Computed values

r²SCAN gives CePd2Ge2 [I4/mmm] a resistivity times mean free path along worst axis of 18.9 ×10⁻¹⁶ Ω m².
r²SCAN predicts that Ra3MgNb2O9 [P-3m1] has an electrons per atom (filled shells, Nb 4d) of 2.6, a band centre from the valence band top (filled shells, Nb 4d) of -3.08 eV, an electrons per atom (filled shells, O 2p) of 5.1 and a band centre from the valence band top (filled shells, O 2p) of -1.72 eV.
r²SCAN gives LaYSi [I4/mmm] a states at the Fermi level per eV per atom of its element (La 5d) of 0.69, a states at the Fermi level per eV per atom of its element (La 4f) of 0.063, a states at the Fermi level per eV per atom of its element (Y 4d) of 0.84 and a states at the Fermi level per eV per atom of its element (Si 3p) of 0.14.
r²SCAN gives La2YIr9 [R-3m] a permittivity at 633 nm (ε1) of -6.0 and a permittivity at 633 nm (ε2) of 29.
r²SCAN predicts that Sr3Au2Zn4 [C2/m] has a plasma frequency of 4.81 eV, a rms Fermi velocity of 5.99 ×10⁵ m/s, a resistivity times mean free path of 14.3 ×10⁻¹⁶ Ω m², a lowest plasma frequency of 4.07 eV, a highest plasma frequency of 5.47 eV and a resistivity times mean free path along best axis of 11.2 ×10⁻¹⁶ Ω m².
r²SCAN predicts that Ra3Re2O9 [R-3m] has a mean Bader charge (Ra) of 1.67 e, a mean Bader charge (Re) of 2.75 e and a mean Bader charge (O) of -1.17 e.
r²SCAN gives PdSi4P4 [P1] an elastic constant (C24) of 28.7 GPa, an elastic constant (C25) of -6.6 GPa, an elastic constant (C26) of -10.4 GPa, an elastic constant (C34) of -3.5 GPa, an elastic constant (C35) of 21.9 GPa and an elastic constant (C36) of 5.8 GPa.
r²SCAN predicts that Gd3Y13O24 [P1] has an energy above hull of 1 meV/atom, a cohesive energy of 7.19 eV/atom and a density of 5.54 g/cm³.
r²SCAN+rVV10 gives CsNaBi [P-1] an energy of formation of -0.48 eV per atom.
r²SCAN gives AgCrS2 [R-3m] a mean Bader basin volume (Ag) of 24.4 Å³, a mean Bader basin volume (Cr) of 9.5 Å³ and a mean Bader basin volume (S) of 22.2 Å³.
r²SCAN predicts that Sr2GeO4 [Pna21] has a bulk over shear modulus of 1.89, a longitudinal sound speed of 5.39 km/s, a transverse sound speed of 3.00 km/s, a mean sound speed of 3.34 km/s, a Debye temperature of 404 K and a minimum lattice thermal conductivity of 1.0 W/(m K).
r²SCAN+rVV10 gives Rb3Ag2PbCl9 [P-3m1] a permittivity at 633 nm (ε1) of -0.09 and a permittivity at 633 nm (ε2) of 1.4.
r²SCAN predicts that YSc3Rh [Pmmn] has a nearest neighbours (Sc–Rh) of 2.52 Å and a nearest neighbours (Y–Rh) of 3.08 Å.
r²SCAN gives the 119Sn Mössbauer spectrum of Sc2Pt4AlSn [Amm2] an isomer shift against CaSnO3 or SnO2 (Sn) of 1.59 mm/s, a quadrupole splitting (Sn) of -1.25 mm/s, a field gradient Vzz (Sn) of 14.9 ×10²¹ V/m² and a field gradient's asymmetry (Sn) of 0.21.
r²SCAN+U+rVV10 shifted to the HSE06 gap predicts that Cs3K3MnBr8 [R-3m] has a refractive index at 589 nm (across c) of 1.65 and a refractive index at 589 nm (along c) of 1.66.
r²SCAN+rVV10 predicts that Ca6As2N [P21/c] has a plasma frequency of 0.42 eV, a rms Fermi velocity of 1.72 ×10⁵ m/s, a resistivity times mean free path of 534 ×10⁻¹⁶ Ω m², a lowest plasma frequency of 0.37 eV, a highest plasma frequency of 0.49 eV and a resistivity times mean free path along best axis of 429 ×10⁻¹⁶ Ω m².